First-principles data

Task: estimate the optB88-vdW//rev-vdW-DF2 result for the step Ru(CH2CHCHCH2)(CO)3* + O* → Ru(CH2CHCHCH2)(CO)2* + CO2* on Ru(0001) with a preadsorbed O coverage of 10.1 nm⁻² (cell cross-section 1.59 nm^2) (remark: the same calculation in rev-vdW-DF2 missed its lab check on clean surfaces' barriers; a ligand is bound by another atom than usual; the barrier may be too high, as the path starts above the reactants' lowest state; the barrier may be too low, as DFT didn't follow the whole path; a lower path may have been missed).
Answer: activation energy Ea (reference: reactants adsorbed separately) 1.67 eV

Q: What does rev-vdW-DF2 give for the step MoCl4* + Al* → MoCl3* + AlCl* on Mo(321) with a preadsorbed Al coverage of 5.4 nm⁻² (cell cross-section 1.11 nm^2) (remark: this method missed its lab check on clean surfaces' barriers; it may split as it lands; only an estimate, as no saddle converged)?
A: The activation energy Ea (reference: reactants adsorbed separately) is 0.70 eV.